Formula	Space group	System	Theory	E$_{surf}$ [J/m^2]
Cu$_2$NaSiS$_2$F$_3$	#3	(111) face	DFT-r2SCAN	0.39
half-Heusler NiTiGe	#216	(110) face, nonmagnetic calculation	DFT-r2SCAN	2.40
TlGe$_2$Te$_3$	#162	(10$\bar{1}$1) face	r2SCAN+rVV10	0.31
SiTeSe	I212121	(011) surface	r2SCAN+rVV10	0.56